Computed values

Ru(0001), with a quarter layer of O in hcp hollows (2×2), surface O atom (bonded to Ru, and to C of the adsorbate; 0.9 Å above the adsorbate-free surface's top heavy atom) beside intact adsorbed thiophene, coverage 0.99 per nm²; r2SCAN+rVV10 (remark: partly dissociated, with a bond stretched by over 18%; a bond of the surface opens); bond length O-Ru: 2.05 Å; bond length O-C (to the adsorbate): 1.32 Å